| Formula | Case | Method | Remark | Result |
|---|---|---|---|---|
| gas-phase reaction BiH2(OtBu) → BiH2(OH) + Me2C=CH2 | - | transition-state theory on PBE0-D3(BJ) | not checked against measurements | log10 of the high-pressure rate constant in s⁻¹ (200 °C) -11.5; log10 of the high-pressure rate constant in s⁻¹ (300 °C) -7.1; log10 of the high-pressure rate constant in s⁻¹ (400 °C) -4.0 |
| amorphous InGaZnO_x (In/Ga/Zn molar ratio 10/1/1) | O atom (bonded to 3 In and 1 Ga at 1.89 to 2.23 Å), no defects, quench #2 | HSE06 on r²SCAN geometries | such values missed their lab check; a learned potential made the glass; the sign means little, as η is near 1 | quadrupole coupling C_Q of ¹⁷O -1.69 MHz |